Computed values

Q: What does r2SCAN+rVV10 give for butanethiol adsorbed on hydroxylated hexagonal La2O3(0001), with 10.0 OH per nm² (1.20 nm² cell) (remark: includes a rearrangement of the surface; the slab has a lower form; the surface has many forms, and lower ones may exist)?
A: The change in the cell's dipole moment on adsorption (positive if its positive end points outward) is -0.20 e Å, the zero-point correction to the adsorption energy is 0.02 eV and the harmonic entropy of adsorption (250 °C, 1 bar) is -181 J/(mol K).

Task: estimate the r2SCAN+rVV10 result for H2 adsorbed on a full inhibitor layer of HCOOH (bound by HCOOH + OH* → CHO2* + H2O; 4.5 per nm²) on amorphous Al2O3 with 7.2 OH per nm² (1.11 nm² cell) (remark: one patch of a glass that a learned potential made; the slab has a lower form).
Answer: change in the cell's dipole moment on adsorption (positive if its positive end points outward) 0.01 e Å, zero-point correction to the adsorption energy 0.06 eV and harmonic entropy of adsorption (250 °C, 1 bar) -74 J/(mol K)

Q: What does r2SCAN+rVV10 give for B2H6 adsorbed on (110)-oriented silicon terminated with one hydrogen per topmost surface atom (1.25 nm² supercell)?
A: The change in the cell's dipole moment on adsorption (positive if its positive end points outward) is 0.01 e Å, the zero-point correction to the adsorption energy is 0.02 eV and the harmonic entropy of adsorption (250 °C, 1 bar) is -112 J/(mol K).

Task: estimate the r2SCAN+rVV10 result for RuO4 adsorbed on AlN(0001) with a mixed 3:1 NH2:NH3 termination, one group on every top Al atom (1.00 nm² supercell) (remark: the polar slab has an unscreened field).
Answer: change in the cell's dipole moment on adsorption (positive if its positive end points outward) -0.27 e Å, zero-point correction to the adsorption energy 0.01 eV and harmonic entropy of adsorption (250 °C, 1 bar) -135 J/(mol K)